With transition-state theory on r2SCAN+rVV10, we obtain for the reaction [C6H6N]* + MoO2Cl2 → Cl* + [C6H6N]MoO2Cl at a full inhibitor layer of aniline (bound by aniline + OH* → C6H6N* + H2O; 4.3 per nm²) on amorphous InGaZnO4 with 6.9×10¹⁴ OH/cm² (surface cell area 1.16 nm², p = 10 Pa) (remark: not checked against measurements; from a constrained structure, not a true saddle; one patch of a glass that a learned potential made; the slab has a lower form; with estimated vibrations) a log10(net TOF / s⁻¹) at 250 °C, without competing reactions of -1.8, a log10(net TOF / s⁻¹) at 400 °C, without competing reactions of -1.4 and a log10(net TOF / s⁻¹) at 550 °C, without competing reactions of -1.1.
With harmonic transition-state theory on r2SCAN+rVV10//rev-vdW-DF2, we obtain for the reaction Ru(dmbd)* → Ru(CH3C(CH)C(CH2)CH3)* + H* on Ru(10-11) (dmbd: 2,3-dimethylbutadiene) (remark: the same calculation in rev-vdW-DF2 missed its lab check on barriers) a log10 of the forward rate constant in s⁻¹ at 200 °C of 9.1, a log10 of the forward rate constant in s⁻¹ at 300 °C of 9.7, a log10 of the forward rate constant in s⁻¹ at 400 °C of 10.2 and a log10 of the site-normalized backward rate constant in s⁻¹ at unit coverages, 300 °C of 4.7.
Calculations on rutile-phase TiO2 containing 2 Ba in place of Ti and 2 vacant O sites per 8 formula units (lowest-energy config. found, stress σ = 0, s.g. C2) with HSE06 on r2SCAN+rVV10 geometries (remark: not checked against measurements; the rutile cell is probably only metastable; the rutile cell is partly reconstructed; functionals give different space groups; the structure is a saddle, not a minimum) yield a calculated energy band gap of 4.65 eV.
With harmonic transition-state theory on RPBE//rev-vdW-DF2, we obtain for the dissociation of SiI3N(C(CH3)(NCH3))(CH3)* into Me-amd* and SiI3* on Si-terminated NiSi2(111) (Me-amd: N,N'-dimethylacetamidinate) (remark: only an estimate, as no saddle converged) a log10 of the site-normalized backward rate constant in s⁻¹ at unit coverages, 300 °C of -1.1 and a log10 of the reactive sticking coefficient at 300 °C of -16.9.
Calculations on SiBr3Cl* on Si-terminated TiSi(210) (cell axes b < c < a) with detailed balance with unit sticking on rev-vdW-DF2 (remark: this method missed its lab check on binding energies) yield a log10 k_des (s⁻¹) at 200 °C of 9.5, a log10 k_des (s⁻¹) at 300 °C of 10.7 and a log10 k_des (s⁻¹) at 400 °C of 11.5.
Calculations on gaseous SiCl3(acac)⁺ (doublet, in loosely held pieces, cation of: (acetylacetonato)trichlorosilane) with ωB97X-D3(BJ) yield a minimum internuclear distance r_min(Si–Cl) of 1.979 Å and a minimum internuclear distance r_min(Si–O) of 1.666 Å.
Calculations on one HF molecule in amorphous Si44N62H26 (a model of SiN:H at 20 at.% H concentration) (deepest energy well in a single cell, centered 2.12 Å from the closest atom of the undisturbed matrix, with a closest contact of 1.61 Å between H and N) with rev-vdW-DF2 on r2SCAN+rVV10 geometries (remark: not checked against measurements; the glass is a bond-switching model; for the intact gas, which may also react with the glass) yield an energy of solution from the gas phase (negative if energetically favourable) of -0.71 eV.
Calculations on a nearest-neighbor O_{i}–O_{i} pair in β-gallia (charge +1, spin 1/2, about C1 symmetry, nucleus: O with 1 O at 1.31 Å and 2 Ga at 2.03 to 2.08 Å, 1.31 Å from the atom with the most spin) with HSE (remark: this charge is never the stable one) yield a smallest-magnitude principal value of the ¹⁷O hyperfine tensor of 28.4 MHz, a ¹⁷O HFC principal value A_ii (second largest in magnitude) of 32.7 MHz, a ¹⁷O principal hyperfine coupling constant (largest in magnitude) of -189 MHz and an A_iso^core(¹⁷O) of 59.9 MHz.
With ωB97X-D3(BJ), we obtain for the reactant complex of the gas-phase ligand exchange NiCl2 + Si2H6 → NiHCl + SiH3SiH2Cl (triplet) a silicon–chlorine distance for the bond that the reaction forms of 3.24 Å and a Mayer bond order of the Si–Cl bond formed in the reaction of 0.06.
Calculations on the reaction O-H* + RuO4 → O-RuO3(OH)* at a full inhibitor layer of CF3COOH (bound by CF3COOH + OH* → C2O2F3* + H2O; 3.4 per nm²) on amorphous SiO2 with 4.1×10¹⁴ OH/cm² (surface cell area 1.45 nm², p = 10 Pa) with transition-state theory on rev-vdW-DF2//r2SCAN+rVV10 (remark: not checked against measurements; one patch of a glass that a learned potential made; the slab has a lower form; with estimated vibrations) yield an Arrhenius E_a of the reaction from the adsorbed state at 250 °C of 1.74 eV, a log10 of the rate constant from the adsorbed state in s⁻¹ at 250 °C of -5.6, a log k_b (base 10, backward reaction, s⁻¹) at 250 °C of 12.8 and a log10 of the forward turnover frequency in s⁻¹ at 250 °C, neglecting the reverse reaction of -14.7.
With DD-r2SCAN, we obtain for a nearest-neighbor B_{Ge}–F_{i} pair in germanium (most stable configuration of each charge state) a defect relaxation volume for q = 0 of -2.3 Å³, a strain derivative of the formation energy in charge state 0 under tensile biaxial strain in the (001) plane of 14 meV/%, a dE_f/dε for uniaxial stress ∥ [110] (ε > 0 in tension, q = 0, min. over orientations) of -39 meV/% and a highest slope of formation energy vs. tensile strain among defect orientations, uniaxial stress along [110], charge 0 of 52 meV/%.
Calculations on Ru_{Zr} in monoclinic zirconium oxide [P2_1/c, No. 14] (total magnetic moment 2 μB for q = +2 and 3 μB for q = +1) with DD-r2SCAN (remark: the spin is unsure) yield a generalized coordinate change ΔQ, charge states +2/+1 of 4.04 amu^½ Å and a max. atomic displacement, +2/+1 of 0.47 Å.
Calculations on dicarbonyl(methylcyclopentadienyl)(nitrosyl)molybdenum adsorbed on a full inhibitor layer of acetic acid (bound by AcOH + NH2* → C2H3O2* + NH3; 4.3 per nm²), less one molecule per cell, on a-Si3N4 with 4.3 NH2/nm² and 4.3 NH/nm² (A = 1.16 nm² per cell) with ωB97M-V//r2SCAN+rVV10 (remark: not checked against measurements; one patch of a glass that a learned potential made; the slab has a lower form) yield a non-dissociative adsorption energy (negative if bound) of -0.97 eV.
With CCSD(T)//ωB97X-D3(BJ), we obtain for electron-impact dissociative attachment of NiF2 gas forming NiF and F⁻ (remark: not checked against measurements) a 0 K thermochemical threshold energy of 1.88 eV.
With a collision-limit estimate on PBE0-D3(BJ), we obtain for the gas-phase reaction TeMe(NHtBu) → TeMe + NHtBu (remark: not checked against measurements; spin-orbit coupling is treated only roughly) a log10 of an upper bound on the high-pressure rate constant in s⁻¹ at 200 °C of -2.5, a log10 of an upper bound on the high-pressure rate constant in s⁻¹ at 300 °C of 1.2 and a log10 of an upper bound on the high-pressure rate constant in s⁻¹ at 400 °C of 3.9.
Calculations on a single S atom on free-standing nanoporous graphene (one hexagon of six C atoms removed, 6 pore-edge atoms substituted by O) (saddle-point configuration for penetration) with RPBE-D3(0) on r2SCAN+rVV10 geometries yield a total m_spin of 2 μB.
With transition-state theory on ωB97M-V//r2SCAN+rVV10, we obtain for the reaction O-H* + HfCl4 → O-HfCl3* + HCl at a full inhibitor layer of acetic acid (bound by AcOH + OH* → C2H3O2* + H2O; 3.4 per nm²) on amorphous WO3 surface bearing 4.1 OH groups per square nanometer, a model of the native oxide on W metal (surface cell area 1.46 nm², p = 10 Pa) (remark: not checked against measurements; from a constrained structure, not a true saddle; one patch of a glass that a learned potential made; with estimated vibrations) an Arrhenius E_a of the reaction from the adsorbed state at 250 °C of 1.70 eV, a log10 of the rate constant from the adsorbed state in s⁻¹ at 250 °C of -2.8, a log k_b (base 10, backward reaction, s⁻¹) at 250 °C of 1.9 and a log10 of the reaction probability at 250 °C of -6.5.
With HISS, we obtain for interstitial hydrogen in amorphous gallium zinc oxide (Ga:Zn = 1:2) (per-site values, averaged) (remark: a learned potential made the glass; not checked against measurements; leaves out levels buried in the valence band, so may be too shallow; some of its traps are shallow in r2SCAN, and may ionise in a larger cell) a filled Kohn-Sham defect level relative to the conduction band minimum (charge -1, as a hydroxyl beside two trapped electrons) of -1.69 eV.
With RPBE on rescaled r2SCAN geometries, we obtain for the Ta_Cu-O_i pair in copper [Fm-3m, No. 225] (periodic simulation cell of 108 sites) (remark: not checked against measurements; only an order of magnitude, with no vibrational entropy) a log₁₀ K_pair at 100 °C (dilute-limit equilibrium ratio of pair concentration to the product of isolated-solute concentrations, all per host atom) of 14.9 and a log₁₀ K_pair at 400 °C (dilute-limit equilibrium ratio of pair concentration to the product of isolated-solute concentrations, all per host atom) of 8.6.
With r2SCAN+rVV10, we obtain for EtNH2 adsorbed on bare RuAl(110) (non-dissociative adsorption, θ = 1.00 nm⁻²) an energy cost of deforming the surface to its adsorbed geometry of 0.08 eV, a deformation energy of the adsorbate of 0.04 eV, an interaction energy between the deformed adsorbate and the deformed surface of -1.60 eV and a nonlocal dispersion component of E_ads of -0.32 eV.
Calculations on a freestanding Hf0.5Zr0.5O2 membrane with (001) faces and 6 cation layers, derived from the monoclinic P21/c polymorph (Hf and Zr ordered on alternate planes, bare slab biaxially strained by +3%) with HSE06 on r2SCAN+rVV10 geometries (remark: not checked against measurements) yield a surface energy per unit area (mean of both faces, relative to the equally strained crystal) of 1.50 J/m^2, an energy with respect to strain-free monoclinic bulk (P21/c) of 524.0 meV per cation, an energy of the corresponding bulk at the same strain with respect to unstrained monoclinic (P21/c) bulk of 85.1 meV per cation and a magnitude of the vacuum potential step across the slab of 0.01 eV.
Calculations on the reaction Ti(N(CH3)2)2Cl2(g) + 15/4 [AlH(CH3)2]2(g) → Al3Ti(s) + 2 Al(N(CH3)2)(CH3)2(g) + 2 Al(CH3)2Cl(g) + 1/2 AlH2(CH3)(g) + 13/2 CH4(g) with RPBE//rev-vdW-DF2 (remark: this method missed its lab check, putting depositions too far uphill) yield an electronic energy of reaction of -3.05 eV, a Gibbs free energy change at 200 °C for gaseous reactants and products each at 1 bar of -6.29 eV, a Gibbs free energy change at 300 °C for gaseous reactants and products each at 1 bar of -7.01 eV and a Gibbs free energy change at 400 °C for gaseous reactants and products each at 1 bar of -7.71 eV.
With r2SCAN+rVV10, we obtain for the reaction CH3* + H* → CH4(g) (recombinative desorption) at the two atoms of one dimer (Si-CH3 and Ge-H) on otherwise Cl-terminated Si(001)-(2×1) (in-plane supercell area of 2.36 nm²) (remark: its k-points omit Γ, so the gap may be too wide; other bonds change too; the surface rearranged as it relaxed) a vacuum-aligned highest occupied eigenvalue of the slab in the final state without any gas-phase product of -6.19 eV and a slab LUMO energy relative to vacuum after the reaction step (any gaseous product removed) of -4.97 eV.
With r²SCAN, we obtain for H_{i} in zircon-type ZrSiO4 (most stable configuration of each charge state) (remark: not checked against measurements) a relaxation volume (charge state +1, electron reservoir at the VBM) of 1.9 Å³, a relaxation volume ΔV_rel of the +1 charge state, Fermi energy at the conduction band edge of 6.3 Å³, a gradient of formation energy against tensile biaxial strain, (001) plane, charge +1, p-type limit (E_F at VBM) of -41 meV/%, a strain sensitivity of the defect formation energy under [100] uniaxial tensile stress, signed minimum over orientations (q = +1, Fermi level at VBM) of -51 meV/% and a max. dE_f/dε over orientations (uniaxial stress ∥ [100], tensile ε > 0, q = +1, E_F = E_VBM) of 12 meV/%.
Calculations on polar orthorhombic (Pca21) HfO2 with Gd on 6.25% of the cation sites and compensating vacancies on 1.56% of the O sites ((001) film at -2% biaxial strain, one quasi-random Hf30Gd2O63 cell, single domain, axis 1 the long one and 3 along the polarization as counted from fluorite) with r2SCAN+rVV10 (remark: not checked against measurements) yield a stiffness tensor element c11 of 447 GPa, a stiffness tensor element c22 of 398 GPa, a stiffness tensor element c33 of 419 GPa, a stiffness tensor element c23 of 147 GPa, a stiffness tensor element c13 of 143 GPa and a stiffness tensor element c12 of 197 GPa.
With r2SCAN on r2SCAN+rVV10 geometries, we obtain for a surface Si atom (bonded to 3 Si, and to N of the adsorbate; 2.0 Å below the adsorbate-free surface's top heavy atom) beside intact adsorbed imidazole on chlorine-passivated Si(100)-2×1 surface with a single Cl on every dimer atom (0.85 nm⁻² coverage) (remark: a bond of the surface opens) a ground-state partial charge on Si from Bader analysis of 0.46 e and a Bader charge on Si in the core-hole state, including the charge of the hole of -0.46 e.
With ωB97M-V//PBE0-D3(BJ), we obtain for the gas-phase reaction InEt2(hmds) → InHEt(hmds) + C2H4 (hmds: bis(trimethylsilyl)amido) (remark: not checked against measurements) a ΔH(298 K) of reaction of 106.7 kJ mol⁻¹, a Gibbs free energy of reaction at 298 K and 1 bar of 59 kJ mol⁻¹, a Gibbs free energy of reaction at 500 K and 1 bar of 24 kJ mol⁻¹ and a Gibbs free energy of reaction at 700 K and 1 bar of -10 kJ mol⁻¹.
With ωB97X-D3(BJ), we obtain for gaseous WI2⁺ (quartet, cation of: tungsten diiodide) a mode 1 harmonic frequency (3 modes sorted low to high) of 35 cm-1, a mode 2 harmonic frequency (3 modes sorted low to high) of 228 cm-1 and a mode 3 harmonic frequency (3 modes sorted low to high) of 292 cm-1.
With r²SCAN, we obtain for a Zn atom (bonded to 4 O; 3.56 Å from the defect) at an O vacancy holding one H (charge -1; as H on metal; the missing O was bonded to 1 In, 1 Ga and 1 Zn; nearest metals Ga at 2.0 Å, In at 2.1 Å, Zn at 2.4 Å, In at 3.2 Å and Zn at 3.5 Å) in amorphous In-Ga-Zn oxide (In:Ga:Zn = 1:1:4) (remark: not checked against measurements; a learned potential made the glass; it may ionize in a larger cell; metals trap two of the electrons, and in HSE06 such forms are almost never as stable as charge +1; without the cell's charged background, about 0.2 eV higher per unit of positive charge; with the core hole its sign may differ) a Zn 1s BE shift (initial state only) vs. mean Zn BE of the defect-free film of 0.23 eV and an initial-state Zn 1s core-level shift (CLS) from the same atom's binding energy in the pristine structure of 0.06 eV.
With r²SCAN, we obtain for substitutional S on the Sc site at the Σ5 (310)[001] symmetric tilt grain boundary in L1₂-ordered Al3Sc (on the most open Sc site of the GB, 1 solute/1.06 nm²) (remark: not checked against measurements; the solute relaxes over 1 Å off that site) an energy of the segregated solute minus that of the solute on a substitutional site in bulk Al3Sc of -1.19 eV.
Calculations on a polycrystalline IrAl (CsCl prototype) BEOL interconnect line with a 0.5 nm non-conducting liner (2:1 depth:width trench, 295 K, diffuse surface scattering, grain length = wire width) with PBEsol + a Boltzmann-Landauer line model (remark: not checked against measurements; some of the line model's inputs missed their lab checks; the grain boundaries' resistance may not be converged) yield a line resistance per unit length at 8 nm trench width of 12600 Ω/μm, a line resistance per unit length at 10 nm trench width of 6160 Ω/μm, a line resistance per unit length at 15 nm trench width of 1730 Ω/μm, a line resistance per unit length at 20 nm trench width of 720 Ω/μm and a line resistance per unit length at 50 nm trench width of 48.0 Ω/μm.
With HSE06 on r2SCAN geometries, we obtain for an O atom (bonded to 2 In and 1 Ga; to 2 In, 1 Ga and 1 Zn without the defect; 2.78 Å from the defect) at an O vacancy holding one H (charge +1; as H on metal; the missing O was bonded to 3 In and 1 Ga; nearest metals Ga at 1.9 Å, In at 2.2 Å, In at 2.4 Å, In at 2.5 Å and Ga at 3.4 Å) in amorphous InGaZnO_x (In/Ga/Zn molar ratio 2/1/2) (remark: such values missed their lab check; a learned potential made the glass) a ¹⁷O quadrupole coupling constant (C_Q) of 3.72 MHz.